amorphous InGaZnO4 of low density (5.24 g/cm³), O atom (bonded to 2 In and 2 Zn; 3.39 Å from the defect) at an O vacancy (charge 0; the missing O was bonded to 1 In, 1 Ga and 1 Zn; nearest metals Ga at 1.4 Å, Zn at 1.8 Å, In at 2.2 Å, Zn at 3.0 Å and In at 3.5 Å)
functional: LAK on r2SCAN geometries
remark: such values missed their lab check; a learned potential made the glass; the sign means little, as η is near 1
¹⁷O QCC (C_Q): 3.05 MHz